Computed values

Calculations on the (110) NbNiLiO$_{4}$ surface (#95) with r2SCAN+U yield a H$_{2}$O adsorption energy (ΔE$_{ads}$) at a cationic metal or metalloid center of -0.80 eV, a CO adsorption energy (ΔE$_{ads}$) at a cationic metal or metalloid center of -0.50 eV and a relative energy of adsorption ΔE$_{ad}$(CO) − ΔE$_{ad}$(H$_{2}$O) at a surface metal or metalloid ion of 0.30 eV.

Calculations on the (10-11) Bi$_{2}$BaO$_{6}$ surface (#162) (on: cation) with r2SCAN yield a H$_{2}$O adsorption energy (ΔE$_{ads}$) at a cationic metal or metalloid center of -0.97 eV, a NH$_{3}$ adsorption energy (ΔE$_{ads}$) at a cationic metal or metalloid center of -0.99 eV and a relative energy of adsorption ΔE$_{ad}$(H$_{2}$O) − ΔE$_{ad}$(NH$_{3}$) at a surface metal or metalloid ion of 0.02 eV.

With r2SCAN+U, we obtain for the (110) α-manganese(II) molybdate surface (on: cation) a H$_{2}$O adsorption energy (ΔE$_{ads}$) at a cationic metal or metalloid center of -0.59 eV, a NH$_{3}$ adsorption energy (ΔE$_{ads}$) at a cationic metal or metalloid center of -0.81 eV and a relative energy of adsorption ΔE$_{ad}$(H$_{2}$O) − ΔE$_{ad}$(NH$_{3}$) at a surface metal or metalloid ion of 0.22 eV.

With r2SCAN, we obtain for the (0001) surface of Ba3(BO3)2 (R-3c) a H$_{2}$O adsorption energy (ΔE$_{ads}$) at a cationic metal or metalloid center of -1.01 eV, a CO adsorption energy (ΔE$_{ads}$) at a cationic metal or metalloid center of -0.22 eV and a relative energy of adsorption ΔE$_{ad}$(CO) − ΔE$_{ad}$(H$_{2}$O) at a surface metal or metalloid ion of 0.79 eV.

With r2SCAN+U, we obtain for the (11-2) Fe$_{7}$Ca$_{2}$O$_{11}$ surface (#12) (remark: with the H2O split) a H$_{2}$O adsorption energy (ΔE$_{ads}$) at a cationic metal or metalloid center of -1.65 eV and a relative energy of adsorption ΔE$_{ad}$(CO) − ΔE$_{ad}$(H$_{2}$O) at a surface metal or metalloid ion of 1.12 eV.

With r2SCAN, we obtain for the (001) Fe$_{2}$Ba$_{3}$O$_{6}$ surface (#139) (remark: with the H2O split) a H$_{2}$O adsorption energy (ΔE$_{ads}$) at a cationic metal or metalloid center of -0.79 eV and a relative energy of adsorption ΔE$_{ad}$(H$_{2}$O) − ΔE$_{ad}$(NH$_{3}$) at a surface metal or metalloid ion of -0.37 eV.

Calculations on the (101) V$_{2}$Mg$_{2}$CuO$_{8}$ surface (#14) with r2SCAN+U (remark: with the H2O split) yield a H$_{2}$O adsorption energy (ΔE$_{ads}$) at a cationic metal or metalloid center of -1.39 eV and a relative energy of adsorption ΔE$_{ad}$(H$_{2}$O) − ΔE$_{ad}$(NH$_{3}$) at a surface metal or metalloid ion of -0.03 eV.

With r2SCAN+U with 3 eV on V, we obtain for the (001) V$_{2}$HfO$_{6}$ surface (#12) (on: cation, u: V 3) (remark: with the H2O split) a H$_{2}$O adsorption energy (ΔE$_{ads}$) at a cationic metal or metalloid center of -0.82 eV and a relative energy of adsorption ΔE$_{ad}$(H$_{2}$O) − ΔE$_{ad}$(NH$_{3}$) at a surface metal or metalloid ion of 0.10 eV.

Calculations on the (100) V$_{2}$ScO$_{6}$ surface (#12) (on: cation) with r2SCAN+U yield a H$_{2}$O adsorption energy (ΔE$_{ads}$) at a cationic metal or metalloid center of -1.09 eV, a NH$_{3}$ adsorption energy (ΔE$_{ads}$) at a cationic metal or metalloid center of -1.27 eV and a relative energy of adsorption ΔE$_{ad}$(H$_{2}$O) − ΔE$_{ad}$(NH$_{3}$) at a surface metal or metalloid ion of 0.19 eV.

With r2SCAN, we obtain for the (001) Ga$_{2}$Sr$_{3}$O$_{6}$ surface (#139) a H$_{2}$O adsorption energy (ΔE$_{ads}$) at a cationic metal or metalloid center of -0.86 eV, a NH$_{3}$ adsorption energy (ΔE$_{ads}$) at a cationic metal or metalloid center of -0.56 eV and a relative energy of adsorption ΔE$_{ad}$(H$_{2}$O) − ΔE$_{ad}$(NH$_{3}$) at a surface metal or metalloid ion of -0.30 eV.

With r2SCAN+U, we obtain for the (11-20) MoMg$_{3}$O$_{6}$ surface (#146) (remark: with the H2O split) a H$_{2}$O adsorption energy (ΔE$_{ads}$) at a cationic metal or metalloid center of -2.39 eV.

With r2SCAN+U, we obtain for the (100) V$_{5}$CuO$_{12}$ surface (#12) (on: cation) a H$_{2}$O adsorption energy (ΔE$_{ads}$) at a cationic metal or metalloid center of -0.65 eV, a NH$_{3}$ adsorption energy (ΔE$_{ads}$) at a cationic metal or metalloid center of -0.89 eV and a relative energy of adsorption ΔE$_{ad}$(H$_{2}$O) − ΔE$_{ad}$(NH$_{3}$) at a surface metal or metalloid ion of 0.24 eV.

Calculations on the (0001) surface of Ba3Mn2O8 (R-3m) with r2SCAN yield a H$_{2}$O adsorption energy (ΔE$_{ads}$) at a cationic metal or metalloid center of -0.86 eV, a NH$_{3}$ adsorption energy (ΔE$_{ads}$) at a cationic metal or metalloid center of -0.57 eV and a relative energy of adsorption ΔE$_{ad}$(H$_{2}$O) − ΔE$_{ad}$(NH$_{3}$) at a surface metal or metalloid ion of -0.30 eV.

Calculations on the (001) Y$_{3}$RbO$_{5}$ surface (#62) (on: cation) with r2SCAN (remark: with the H2O split) yield a H$_{2}$O adsorption energy (ΔE$_{ads}$) at a cationic metal or metalloid center of -1.83 eV.

With r2SCAN, we obtain for the (001) SnZr$_{3}$O$_{8}$ surface (#3) (on: cation) (remark: with the H2O split) a H$_{2}$O adsorption energy (ΔE$_{ads}$) at a cationic metal or metalloid center of -1.73 eV and a relative energy of adsorption ΔE$_{ad}$(H$_{2}$O) − ΔE$_{ad}$(NH$_{3}$) at a surface metal or metalloid ion of -0.16 eV.

With r2SCAN+U, we obtain for the (101) CrNa$_{2}$RbO$_{4}$ surface (#121) a H$_{2}$O adsorption energy (ΔE$_{ads}$) at a cationic metal or metalloid center of -0.95 eV, a NH$_{3}$ adsorption energy (ΔE$_{ads}$) at a cationic metal or metalloid center of -0.69 eV and a relative energy of adsorption ΔE$_{ad}$(H$_{2}$O) − ΔE$_{ad}$(NH$_{3}$) at a surface metal or metalloid ion of -0.25 eV.

With r2SCAN, we obtain for the (010) surface of M'-LuTaO4 (P2/c) a H$_{2}$O adsorption energy (ΔE$_{ads}$) at a cationic metal or metalloid center of -0.99 eV, a NH$_{3}$ adsorption energy (ΔE$_{ads}$) at a cationic metal or metalloid center of -1.05 eV and a relative energy of adsorption ΔE$_{ad}$(H$_{2}$O) − ΔE$_{ad}$(NH$_{3}$) at a surface metal or metalloid ion of 0.06 eV.

With r2SCAN+U, we obtain for the (01-12) surface of CaMnZr2O6 (R3) (remark: with the H2O split) a H$_{2}$O adsorption energy (ΔE$_{ads}$) at a cationic metal or metalloid center of -1.83 eV and a relative energy of adsorption ΔE$_{ad}$(H$_{2}$O) − ΔE$_{ad}$(NH$_{3}$) at a surface metal or metalloid ion of -0.55 eV.

Calculations on the (110) V$_{3}$ZnO$_{8}$ surface (#45) with r2SCAN+U yield a H$_{2}$O adsorption energy (ΔE$_{ads}$) at a cationic metal or metalloid center of -0.70 eV.

With r2SCAN+U, we obtain for the (001) V$_{4}$SrO$_{9}$ surface (#85) a H$_{2}$O adsorption energy (ΔE$_{ads}$) at a cationic metal or metalloid center of -0.81 eV, a CO adsorption energy (ΔE$_{ads}$) at a cationic metal or metalloid center of -0.29 eV and a relative energy of adsorption ΔE$_{ad}$(CO) − ΔE$_{ad}$(H$_{2}$O) at a surface metal or metalloid ion of 0.52 eV.

With r2SCAN+U, we obtain for the (10-10) hexagonal perovskite barium nickel trioxide surface a H$_{2}$O adsorption energy (ΔE$_{ads}$) at a cationic metal or metalloid center of -0.95 eV, a NH$_{3}$ adsorption energy (ΔE$_{ads}$) at a cationic metal or metalloid center of -0.59 eV and a relative energy of adsorption ΔE$_{ad}$(H$_{2}$O) − ΔE$_{ad}$(NH$_{3}$) at a surface metal or metalloid ion of -0.35 eV.

Calculations on the (010) surface plane of calcium pyrovanadate (Ca$_{2}$V$_{2}$O$_{7}$) (#14) (on: cation) with r2SCAN yield a H$_{2}$O adsorption energy (ΔE$_{ads}$) at a cationic metal or metalloid center of -1.07 eV, a NH$_{3}$ adsorption energy (ΔE$_{ads}$) at a cationic metal or metalloid center of -1.00 eV and a relative energy of adsorption ΔE$_{ad}$(H$_{2}$O) − ΔE$_{ad}$(NH$_{3}$) at a surface metal or metalloid ion of -0.07 eV.

With r2SCAN+U, we obtain for the (010) surface of HfVO4 (P2/c) (on: cation) a H$_{2}$O adsorption energy (ΔE$_{ads}$) at a cationic metal or metalloid center of -1.08 eV, a NH$_{3}$ adsorption energy (ΔE$_{ads}$) at a cationic metal or metalloid center of -1.22 eV and a relative energy of adsorption ΔE$_{ad}$(H$_{2}$O) − ΔE$_{ad}$(NH$_{3}$) at a surface metal or metalloid ion of 0.14 eV.

With r2SCAN, we obtain for the (10-11) surface of TiNb3O6 (R-3) (remark: with the H2O split) a H$_{2}$O adsorption energy (ΔE$_{ads}$) at a cationic metal or metalloid center of -1.54 eV and a relative energy of adsorption ΔE$_{ad}$(CO) − ΔE$_{ad}$(H$_{2}$O) at a surface metal or metalloid ion of 0.89 eV.

Calculations on the (100) surface of LiNi3O4 (C2/m) with r2SCAN+U (remark: with the H2O split) yield a H$_{2}$O adsorption energy (ΔE$_{ads}$) at a cationic metal or metalloid center of -2.00 eV and a relative energy of adsorption ΔE$_{ad}$(H$_{2}$O) − ΔE$_{ad}$(NH$_{3}$) at a surface metal or metalloid ion of -0.65 eV.

With r2SCAN, we obtain for the (10-1) AlNi$_{3}$Li$_{2}$O$_{6}$ surface (#5) a H$_{2}$O adsorption energy (ΔE$_{ads}$) at a cationic metal or metalloid center of -0.66 eV, a CO adsorption energy (ΔE$_{ads}$) at a cationic metal or metalloid center of -0.72 eV and a relative energy of adsorption ΔE$_{ad}$(CO) − ΔE$_{ad}$(H$_{2}$O) at a surface metal or metalloid ion of -0.06 eV.

Calculations on the (10-1) Cd$_{2}$Li$_{3}$SbO$_{6}$ surface (#12) with r2SCAN yield a H$_{2}$O adsorption energy (ΔE$_{ads}$) at a cationic metal or metalloid center of -0.85 eV.

Calculations on the (110) triclinic nickel(II) metavanadate surface with r2SCAN yield a H$_{2}$O adsorption energy (ΔE$_{ads}$) at a cationic metal or metalloid center of -1.32 eV, a CO adsorption energy (ΔE$_{ads}$) at a cationic metal or metalloid center of -0.81 eV and a relative energy of adsorption ΔE$_{ad}$(CO) − ΔE$_{ad}$(H$_{2}$O) at a surface metal or metalloid ion of 0.51 eV.

Calculations on the (010) surface plane of lithium manganese dioxide (LiMnO$_{2}$) (#59) with r2SCAN+U yield a H$_{2}$O adsorption energy (ΔE$_{ads}$) at a cationic metal or metalloid center of -0.38 eV, a CO adsorption energy (ΔE$_{ads}$) at a cationic metal or metalloid center of -0.12 eV and a relative energy of adsorption ΔE$_{ad}$(CO) − ΔE$_{ad}$(H$_{2}$O) at a surface metal or metalloid ion of 0.26 eV.

With r2SCAN+U, we obtain for the (100) surface of spinel CdFe2O4 (Fd-3m) (remark: with the H2O split) a H$_{2}$O adsorption energy (ΔE$_{ads}$) at a cationic metal or metalloid center of -1.21 eV and a relative energy of adsorption ΔE$_{ad}$(H$_{2}$O) − ΔE$_{ad}$(NH$_{3}$) at a surface metal or metalloid ion of 0.03 eV.

Calculations on the (010) pyroxene CoSrGe$_{2}$O$_{6}$ surface with r2SCAN yield a H$_{2}$O adsorption energy (ΔE$_{ads}$) at a cationic metal or metalloid center of -1.08 eV, a CO adsorption energy (ΔE$_{ads}$) at a cationic metal or metalloid center of -0.57 eV and a relative energy of adsorption ΔE$_{ad}$(CO) − ΔE$_{ad}$(H$_{2}$O) at a surface metal or metalloid ion of 0.52 eV.

Calculations on the (0001) α-aluminum(III) oxide surface with r2SCAN (remark: with the H2O split) yield a H$_{2}$O adsorption energy (ΔE$_{ads}$) at a cationic metal or metalloid center of -1.69 eV and a relative energy of adsorption ΔE$_{ad}$(H$_{2}$O) − ΔE$_{ad}$(NH$_{3}$) at a surface metal or metalloid ion of -0.04 eV.